Q: What does r²SCAN+rVV10 on rev-vdW-DF2 geometries give for an ordered monolayer of the carboxylic acid C7H6O2 (R-COOH → RCOO* + H*, R = phenyl, H* on a surface anion) on bare tetragonal SrTiO3(001), SrO-ended (Γ = 2.2 molecules nm⁻², 2/cell) (remark: this kind of calculation missed its lab check; such changes were mostly too negative)?
A: The work function change upon coating (vacuum level shift, no band bending) is 1.84 eV.